Calculated properties

With transition-state theory on optB88-vdW//r2SCAN+rVV10, we obtain for the reaction O-H* + HfCl4 → O-HfCl3* + HCl on La₂O₃(0001) (hexagonal, hydroxylated, 10.0 OH/nm²) (1.20 nm² supercell, gas pressure 10 Pa) (remark: r2SCAN+rVV10 missed its lab check on sticking probabilities; a higher saddle may lie on the way; other bonds change too; the saddle may be that of another motion; the slab has a lower form; the surface has many forms, and lower ones may exist; with estimated vibrations) a log10 of the reverse rate constant in s⁻¹ (250 °C) of 10.8 and a log10 of the reaction probability per collision (250 °C) of 0.0. With r2SCAN, we obtain for a Ga atom (bonded to 5 O; 3.09 Å from the defect) at an O vacancy holding one H (charge -1; as H on metal; the missing O was bonded to 3 Ga; nearest metals Ga at 1.6 Å, Ga at 1.6 Å, Ga at 2.1 Å, Ga at 3.3 Å and Ga at 3.4 Å) in amorphous-phase Ga₂O₃ (remark: not checked against measurements; a learned potential made the glass; metals trap two of the electrons, and in HSE06 such forms are almost never as stable as charge +1; without the cell's charged background, about 0.2 eV higher per unit of positive charge; with the core hole its sign may differ) an initial-state Ga 1s binding-energy shift (relative to its element's mean in the defect-free film) of -0.02 eV and an initial-state Ga 1s binding-energy shift (relative to the same atom without the defect) of -0.07 eV. With harmonic transition-state theory on optB88-vdW//rev-vdW-DF2, we obtain for the reaction Ru(dmbd)(CO)3* + O* → Ru(CO)3* + CH3C(CH2)C(CH2)(CH3)O* on Ru(10-11) (dmbd: 2,3-dimethylbutadiene) (remark: the same calculation in rev-vdW-DF2 missed its lab check on barriers; a ligand is bound by another atom than usual; a much lower path may exist) a log10 of the backward rate constant in s⁻¹ (300 °C, per site at unit coverages) of 3.0. Calculations on a neutral S atom on P's site in H:InP(001)-2×2 (one H per dimer, 1.39 nm² cell) with r2SCAN+rVV10 yield a mean length of the S atom's bonds to the host (in the third atomic layer) of 2.61 Å, a mean length of the S atom's bonds to the host (in the fifth atomic layer) of 2.64 Å, a mean length of the S atom's bonds to the host (in the seventh atomic layer) of 2.65 Å and a mean length of the S atom's bonds to the host (in the ninth atomic layer) of 2.63 Å. With r2SCAN-D4//rev-vdW-DF2, we obtain for the reaction 2 ZnCl₂(s) = Zn₂Cl₄(g) (framework structure, space group Pna21, 4 formula units per primitive cell) (remark: the same calculation in rev-vdW-DF2 missed its lab check on differences between like compounds) a static sublimation energy (no vibrations) of 204.1 kJ/mol and a sublimation enthalpy at 298 K of 199.2 kJ/mol. Calculations on the reaction C2H3O2* → C2H3O* + O* at a full inhibitor layer of acetic acid (bound by AcOH → C2H3O2* + ½ H2; 5.6 per nm²) on bare TiN(100) (1.78 nm² cell) with RPBE//r2SCAN+rVV10 (remark: r2SCAN+rVV10 missed its lab check on layers' densities and losses) yield an activation barrier of 2.54 eV. Calculations on the gas-phase ion-pair formation e⁻ + C6H5Br → C6H4Br⁺ (SMILES Brc1[c]cccc1) + H⁻ + e⁻ (parent molecule: bromobenzene) with B2GP-PLYP-D3(BJ)//ωB97X-D3(BJ) (remark: not checked against measurements) yield a thermochemical threshold energy at 0 K of 12.82 eV. With r2SCAN+rVV10, we obtain for the etch step (*Si)SiF3 + HCl(g) → *SiH + SiClF3(g) (HCl breaking the last Si-Si back bond) on Si(111), with one H on each top Si atom (1.15 nm² cell) a change in the cell's outward dipole (at the transition state, from the surface before the step) of -0.19 e Å, a Hirshfeld charge of the reacting Cl atom (at the transition state) of -0.12 e, a Hirshfeld charge of the reacting H atom (at the transition state) of -0.01 e and a change in the cell's outward dipole (after the step, with any gaseous product gone, from the surface before the step) of 0.27 e Å. Calculations on an O atom (bonded to 1 In, 1 Ga and 1 Zn at 1.85 to 2.04 Å) in amorphous InGaZnO4 of low density (4.75 g/cm³) (defect-free, quenched sample 6) with r2SCAN (remark: such values missed their lab check; a learned potential made the glass) yield a quadrupole coupling C_Q of ¹⁷O of 5.35 MHz and a field-gradient asymmetry η of 0.79. With optB88-vdW//rev-vdW-DF2, we obtain for the reaction Mo(CH3NCH2)(N(CH3)2)* → Mo(N(CH3)2)* + CH3NCH2* on Mo(111) (remark: the same calculation in rev-vdW-DF2 missed its lab check) an activation barrier from the adsorbed reactant of 0.55 eV. Calculations on an F atom (bonded to Ir of the surface) of reacted CF (split into CO (with O from the slab, on Ir) and F (on Ir)) on Ir(111), with a quarter layer of O in fcc hollows (2×2) (coverage 0.98 per nm²) with r2SCAN+rVV10 (remark: other products may be lower) yield a bond length F-Ir (to the surface) of 1.96 Å and a height above the adsorbate-free surface's top heavy atom of 0.7 Å. With HSE06, we obtain for Fe substituting for Mg (FeMg) in rutile magnesium fluoride (remark: less sure for a partly filled d or f shell; the host's gap may be too narrow; this method missed its lab check) a transition level above valence band (+1/0) of 4.28 eV, a transition level below conduction band (+1/0) of 5.18 eV, a transition level above valence band (0/-1) of 9.14 eV and a transition level below conduction band (0/-1) of 0.33 eV. With ωB97M-V//ωB97X-D3(BJ), we obtain for gaseous Rh(acac) (acac: acetylacetonate) (remark: the singlet is spin-contaminated, so the true gap may be twice this; a ground state's spin is unsure) an energy of the singlet relative to the triplet of 2.5 kJ/mol. With r2SCAN+rVV10, we obtain for MeSO3H adsorbed on hydroxylated α-Al2O3(0001), with 15.3 bridging OH per nm² (adsorbed without dissociation, 0.73/nm²) (remark: at best metastable, as a reacted form is lower in r2SCAN+rVV10) a deformation energy of the surface of 0.10 eV, a deformation energy of the adsorbate of 0.02 eV, an interaction energy of the deformed adsorbate and surface of -0.79 eV and a nonlocal dispersion term of the adsorption energy of -0.27 eV. Calculations on an interstitial Cu atom (Cuᵢ) in cassiterite (tin dioxide) with HSE06 yield a distance from the Cu atom to its nearest neighbour, O (charge +2) of 1.85 Å and a distance from the Cu atom to its nearest neighbour, O (charge +1) of 1.90 Å. Calculations on single Ga adatom on a free-standing pristine 1T-SnS₂ monolayer (relaxed adsorption geometry) with r2SCAN+rVV10 (remark: the spin state depends on the k-mesh) yield a Hirshfeld moment of Ga of 0.08 μB and a net spin moment of 1 μB. With HSE06, we obtain for regular Zn-O bond near the a-HfO₂/a-InGaZn₄O₇ interface (0.2 Å into the amorphous HfO2 from interface 1, total charge 0, reaction: among the atoms of Zn-O + H2O, a step that breaks O-Hf and O-H and forms Ga-O, Zn-O, Zn-O, O-Hf and O-H) (remark: one path at one site in one model; an end point may not be fully relaxed; the products have a lower arrangement; not checked against measurements) a reaction energy (final less initial state) of 0.50 eV. With ωB97M-V//r2SCAN+rVV10, we obtain for the etch step *Ga + *AsH2 + HCl(g) → *Ga-Cl + AsH3(g) (HCl turning AsH2 into AsH3; once the site has reacted with 1 HCl) on GaAs(110), with one OH on each top Ga and one H on each top As (surface area of 1.35 nm² per cell) (remark: not checked against measurements; a barrierless path may exist; a higher saddle may lie on the way; a lower path may exist; a surface atom is also pulled from its site; the saddle covers only a later part of the step; the surface is metastable, as it has a lower form) a transition-state energy (relative to the separated reactants) of 0.29 eV. With r2SCAN ΔSCF on r2SCAN+rVV10 geometries, we obtain for an Al atom (in C2H6Al; bonded to 2 C, and to 2 Ru of the surface) of reacted AlHMe2 (split into C2H6Al (on Ru) and H (on Ru)) on bare RuAl(110) (coverage 1.00 per nm²) (remark: not checked against measurements; other products may be lower) a core-level Al 2p3/2 binding-energy shift (relative to Al bonded to H and 2 C in gaseous AlHMe2, after adding the adsorbate-free surface's work function) of -2.42 eV, an initial-state part of the Al 2p3/2 shift (relative to Al bonded to H and 2 C in gaseous AlHMe2, after adding the adsorbate-free surface's work function) of 0.84 eV and a final-state (screening) part of the Al 2p3/2 shift (relative to Al bonded to H and 2 C in gaseous AlHMe2, after adding the adsorbate-free surface's work function) of -3.26 eV. Calculations on the reactant complex (RC) of the silylation AlH(CH₃)₂(g) + SiH₂Cl₂(g) → AlH(SiHCl₂)(CH₃)(g) + CH₄(g) (singlet state) with PW6B95-D3(BJ)//ωB97X-D3(BJ) (remark: not checked against measurements) yield an enthalpy at 298 K relative to the separated reactants of -34.5 kJ/mol. Calculations on the transition structure for the gas-phase insertion reaction between SiCl₄ and SiCl₂ to give Si₂Cl₆ (on the singlet surface) with ωB97X-D3(BJ) yield a Si-Cl distance (breaking bond) of 2.16 Å, a Si-Cl Mayer bond order (breaking bond) of 0.88, a Si-Si distance (forming bond) of 2.53 Å, a Si-Si Mayer bond order (forming bond) of 0.59, a Si-Cl distance (forming bond) of 2.49 Å and a Si-Cl Mayer bond order (forming bond) of 0.47. Calculations on CHCHC* → CCHC* + H* on Rh(111) precovered with 4.0 N/nm² (in-plane cell area 1.01 nm²) with RPBE//rev-vdW-DF2 (remark: not checked against measurements) yield a reaction energy (each species adsorbed separately) of 0.57 eV. Calculations on an N atom (in C2H6N; bonded to 2 C, and to Ge of the surface) of the adsorbed product of the step Ge-H* + SiMe3(NMe2) → Ge-NMe2* + SiHMe3 on H-terminated Ge(100)-(2×1) (one H per dimer atom) (surface coverage 0.78 nm⁻²) with r2SCAN ΔSCF on r2SCAN+rVV10 geometries (remark: the product may have lower forms) yield a core-level N 1s binding energy (from the vacuum level of the adsorbate-free surface, calibrated to one measured line) of 402.45 eV. Calculations on clean NiSi(010) with adsorbed SiH₃, face indexed in Pnma with b the shortest axis (adsorbed without dissociation, 0.89/nm²) with RPBE (remark: not checked against measurements; the thin slab distorts; the surface is metastable, as it has a lower form; at best metastable, as a reacted form is lower in r2SCAN+rVV10) yield an adsorption energy (negative if bound) of -1.94 eV. With harmonic transition-state theory on r2SCAN+rVV10//rev-vdW-DF2, we obtain for *CH₃N(CH₂)CH₃ + *O → *CH₃N(CH)CH₃ + *OH on W(110) (remark: the same calculation in rev-vdW-DF2 missed its lab check on barriers) a log10 of the forward rate constant in s⁻¹ (200 °C, per site at unit coverages) of -0.9, a log10 of the forward rate constant in s⁻¹ (300 °C, per site at unit coverages) of 1.5, a log10 of the forward rate constant in s⁻¹ (400 °C, per site at unit coverages) of 3.2 and a log10 of the backward rate constant in s⁻¹ (300 °C, per site at unit coverages) of 8.3. With DLPNO-CCSD(T)/CBS//B3LYP-D4 plus ωB97M-V/SMD solvation, we obtain for the wet-etch step in which aqueous HF₂⁻ breaks the Si-Ge bond of the SiGe cluster model SiH₂(GeH₃)-GeH₃ (with 3 extra explicit water molecules and 1 M etchant, via an associative route) (remark: this method missed its lab check) a Gibbs energy of the fourth transition state relative to the separated reactants (2 H transfers, 25 °C) of 89.8 kJ/mol and a Gibbs energy of the product complex relative to the separated reactants (25 °C) of -42.9 kJ/mol. Calculations on an In atom (with a share of the trapped electrons; neighbours O at 2.06, 2.07, 2.19 and 2.23 Å; nearest metal In at 2.99 Å; 3.21 Å from the defect) at interstitial H (charge -1; as a hydroxyl; nearest metals In at 2.6 Å, In at 2.7 Å, In at 2.7 Å, In at 3.2 Å and In at 3.2 Å) in amorphous-phase In₂O₃ with HSE06 on r2SCAN geometries (remark: such values missed their lab check, which had only other elements; a learned potential made the glass; it may ionize in a larger cell; metals trap two of the electrons, and in HSE06 such forms are almost never as stable as charge +1; includes a lasting rearrangement of the glass) yield a quadrupole coupling C_Q of ¹¹⁵In of -230 MHz and a field-gradient asymmetry η of 0.55. Calculations on V_N near the SiO₂/GaN(11̄00) interface (3.3 Å into the GaN from interface 1, total charge +2, reaction: H in the N vacancy → the vacancy + H on a nearby anion) with r2SCAN (remark: one path at one site in one model; not checked against measurements) yield a forward barrier of 1.99 eV, a reverse barrier of 1.11 eV and a reaction energy (final less initial state) of 0.88 eV. With r2SCAN+rVV10, we obtain for a substrate-free Hf₀.₅Zr₀.₅O₂ film with a thickness of 12 cation layers, cut parallel to the (010) plane of the polar Pca21 crystal (Ps along c, interleaved Hf and Zr atomic layers, nothing adsorbed) (remark: not checked against measurements) an effective coordination number in cation layer 1 (counted from the surface, mean of both faces) of 5.4, an effective coordination number in cation layer 2 (counted from the surface, mean of both faces) of 6.8, an effective coordination number in cation layer 3 (counted from the surface, mean of both faces) of 6.8, an effective coordination number in cation layer 4 (counted from the surface, mean of both faces) of 6.8, an effective coordination number in cation layer 5 (counted from the surface, mean of both faces) of 6.8 and an effective coordination number in cation layer 6 (counted from the surface, mean of both faces) of 6.8. With HSE06 on r2SCAN+rVV10 geometries, we obtain for a free-standing (0001) film of 4 cation layers cut from layered hexagonal (P63/mmc) ZnO (indexed on a 3.4 × 3.4 × 4.4 Å cell, bare) (remark: this method missed its lab check; the k-mesh can miss a band edge) an ionisation energy (from the bulk band edge, mean of both faces) of 6.39 eV. With ωB97M-V/C-PCM//B3LYP-D4, we obtain for the aqueous cleavage of the Ga-O bond of Ga(OH)2(H2O)-OGa(OH)2(H2O) (a cluster model of Ga2O3) by HCl (3 further explicit waters, etchant at 1 mol/L, its parts already together, a path on which the metal first binds the new group) (remark: this method missed its lab check; includes the metal's uptake of water; the metal may hold too few waters; forms with a further bridge, which can be much lower, were left out) a Gibbs energy of the reactant complex relative to the separated reactants (25 °C) of -42.0 kJ/mol, a Gibbs energy of the first transition state relative to the separated reactants (Ga-Cl forms, 25 °C) of -13.7 kJ/mol, a Gibbs energy of the intermediate relative to the separated reactants (with the bond whole and a new group other than water on the metal, 25 °C) of -61.9 kJ/mol, a Gibbs energy of the second transition state relative to the separated reactants (Ga-O breaks, 25 °C) of -36.1 kJ/mol and a Gibbs energy of the product complex relative to the separated reactants (25 °C) of -36.4 kJ/mol. Calculations on a free-standing (100) film of 8 cation layers cut from rock salt (Fm-3m) MgO (2×2 cell, with 1 × (O added as a peroxide) on each face per 35 Å² cell) with r2SCAN+rVV10 (remark: not checked against measurements) yield an effective coordination number in cation layer 1 (counted from the surface, mean of both faces) of 5.4, an effective coordination number in cation layer 2 (counted from the surface, mean of both faces) of 6.0, an effective coordination number in cation layer 3 (counted from the surface, mean of both faces) of 6.0 and an effective coordination number in cation layer 4 (counted from the surface, mean of both faces) of 6.0.